Compound; Symmetry; Functional; Remark; Result; experiment
Rn; Im-3m; r2SCAN+rVV10; -; energy relative to fcc 11.20 meV/atom; -
xenon; Fmmm, #69; r2SCAN+D3(BJ); -; energy relative to fcc 22.48 meV/atom; -
hcp nickel; P6₃/mmc, #194; r2SCAN+rVV10; -; "energy relative to fcc 43.60 meV/atom; Poisson's ratio νH in the Hill approximation 0.310; longitudinal sound velocity vl (polycrystalline) 5.990 km s⁻¹; transverse elastic wave velocity in the polycrystal 3.141 km s⁻¹; ΘD (elastic) 478.0 K"; "Ni (Fm-3m): longitudinal speed of sound = 5.8 km/s (isotropic material), transverse speed of sound = 3 km/s (isotropic), Debye temperature = 456 K (calorimetric, specific-heat curve fitting); Ni (fcc, Fm-3m): Poisson's ratio = 0.31"
bcc rhodium metal; -; TPSS; doubtful: it includes the strain energy of another functional's geometry; energy relative to fcc 340.6 meV/atom; -
hcp argon; P6₃/mmc, #194; r2SCAN+D3(BJ)-ATM; -; energy relative to fcc -0.01 meV/atom; -
Kr; P63/mmc; PBEsol+D3(BJ); -; energy relative to fcc 0.01 meV/atom; -